Computed values

We ran ωB97M-V/SMD//B3LYP-D4 with no outer waters on [Ge(C2H5O2)(OH)3] in aqueous solution (tetrahedral, singlet, ligand bound by 1 alcohol O, protonated at alcohol O; ligand, in any protonation state: ethylene glycol) and found that its IAO partial charge of Ge is 1.76 e, its intrinsic atomic orbital charge on the ethylene glycol ligand is -0.38 e, its IAO group charge averaged over the hydroxide ligands is -0.46 e and its most positive IAO partial charge among the hydrogen atoms is 0.417 e.
When [Ge(OH)4] in aqueous solution (tetrahedral, S = 0) is calculated with ωB97M-V/SMD//B3LYP-D4 with no outer waters, the IAO partial charge of Ge is 1.80 e, the IAO group charge averaged over the hydroxide ligands is -0.45 e and the most positive IAO partial charge among the hydrogen atoms is 0.421 e.